First-principles data

Task: estimate the rev-vdW-DF2 result for HCOOH(ads) → COOH(ads) + H(ads) on Mo(110) at a F precoverage of 7.1 nm⁻² (slab area 1.12 × 10⁻¹⁴ cm² per cell) (remark: this method missed its lab check on clean surfaces' barriers; the layer rearranges into a higher form than its reference, and a lower one may exist; the barrier may be too high, as the path starts above the reactants' lowest state).
Answer: E_TS − E_IS, with the adsorbed reactant as initial state 0.52 eV

Task: estimate the rev-vdW-DF2 result for the reaction AlH2(acac)* → AlH2* + acac* on Al-terminated θ-CuAl2(001) (acac: acetylacetonate) (remark: this method missed its lab check; the surface itself rearranges; DFT didn't follow the whole path).
Answer: E_TS − E_IS, with the adsorbed reactant as initial state 0.99 eV

Q: What does RPBE//rev-vdW-DF2 give for the Rh(111)-mediated dissociation AlH(N(CH3)3)_ad → Al(N(CH3)3)_ad + H_ad?
A: The E_TS − E_IS, with the adsorbed reactant as initial state is 0.05 eV.

Q: What does RPBE//rev-vdW-DF2 give for TiF3* -> TiF2* + F* on γ-TiAl(110) with Al termination (remark: may include the slab's own magnetism)?
A: The E_TS − E_IS, with the adsorbed reactant as initial state is 0.64 eV.

Q: What does optB88-vdW//rev-vdW-DF2 give for the reaction WOCl* → WCl* + O* on Si-terminated tetragonal WSi2(112) (remark: the same calculation in rev-vdW-DF2 missed its lab check; a much lower path may exist)?
A: The E_TS − E_IS, with the adsorbed reactant as initial state is 1.24 eV.

Task: estimate the rev-vdW-DF2 result for the reaction SiBr3N(CH3)2* → SiBr2N(CH3)2* + Br* on Si-terminated NbSi2(10-12) (remark: this method missed its lab check).
Answer: E_TS − E_IS, with the adsorbed reactant as initial state 0.46 eV and transition-state energy referenced to the vapor-phase reactant -0.33 eV

Q: What does optB88-vdW//rev-vdW-DF2 give for the reaction BH3* → BH2* + H* on Ru(10-11) (remark: the same calculation in rev-vdW-DF2 missed its lab check)?
A: The E_TS − E_IS, with the adsorbed reactant as initial state is 0.24 eV and the transition-state energy referenced to the vapor-phase reactant is -2.55 eV.

Q: What does rev-vdW-DF2 give for the dissociation of adsorbed CH3NC(CH3)NCH into adsorbed CH3NC(CH3)NC and H on Cu(111) (remark: this method missed its lab check)?
A: The E_TS − E_IS, with the adsorbed reactant as initial state is 0.95 eV.

Task: estimate the RPBE//rev-vdW-DF2 result for the reaction Al(C2H5)2F* → Al(C2H5)2* + F* on Al/Ir-terminated IrAl(110).
Answer: E_TS − E_IS, with the adsorbed reactant as initial state 0.81 eV and transition-state energy referenced to the vapor-phase reactant -0.16 eV

Q: What does RPBE//rev-vdW-DF2 give for *SiH2F → *SiH2 + *F on the Ni/Si-terminated NiSi(111) facet?
A: The E_TS − E_IS, with the adsorbed reactant as initial state is 0.72 eV.

Task: estimate the RPBE//rev-vdW-DF2 result for H loss from CHCHCHCHCHC* to give CHCHCCHCHC* and H* on Si-terminated C49-TiSi2(021) (a axis shortest, b axis longest) (remark: the barrier may be far too high, as the path may not begin at the reactant's lowest pose).
Answer: E_TS − E_IS, with the adsorbed reactant as initial state 0.79 eV

Task: estimate the RPBE//rev-vdW-DF2 result for Ir(CH3C(O)CC(CH3)O)* → Ir* + CH3C(O)CC(CH3)O* on Ir(111).
Answer: E_TS − E_IS, with the adsorbed reactant as initial state 0.78 eV

Task: estimate the r²SCAN+rVV10//rev-vdW-DF2 result for the reaction Al(CH3)(Cp)* → Al(Cp)* + CH3* on Al/Rh-terminated RhAl(110) (remark: the same calculation in rev-vdW-DF2 missed its lab check).
Answer: E_TS − E_IS, with the adsorbed reactant as initial state 1.34 eV

Task: estimate the RPBE//rev-vdW-DF2 result for the reaction Mo(NH)Cl4* → Mo(NH)Cl3* + Cl* on Mo/N-terminated β-Mo2N(001).
Answer: E_TS − E_IS, with the adsorbed reactant as initial state 0.20 eV

Q: What does RPBE//rev-vdW-DF2 give for the decomposition of CH2NH* into CHNH* and H* over the Mo/Si-terminated (110) facet of MoSi2 in its tetragonal phase?
A: The E_TS − E_IS, with the adsorbed reactant as initial state is 0.67 eV and the transition-state energy referenced to the vapor-phase reactant is -0.57 eV.

Q: What does RPBE//rev-vdW-DF2 give for cyclo[C(CH3)(SiH3)CHCHCHCH]* → MeCp* + SiH3* on Si-terminated PtSi(011) (b < a < c)?
A: The E_TS − E_IS, with the adsorbed reactant as initial state is 1.17 eV and the transition-state energy referenced to the vapor-phase reactant is 0.73 eV.